[r²SCAN] orthorhombic Pt₃SrGe in Cmcm, #63: N(EF) with SOC = 0.22 per eV per atom
[r²SCAN] orthorhombic Sn₅Zn₃Ba₂ in Ibam, #72: N(EF) with SOC = 0.27 per eV per atom
[r²SCAN] monoclinic InAu₂La₈ in C2/m, #12: N(EF) with SOC = 0.83 per eV per atom
[r²SCAN] monoclinic AgIrBa₅ in C2/c, #15: N(EF) with SOC = 0.62 per eV per atom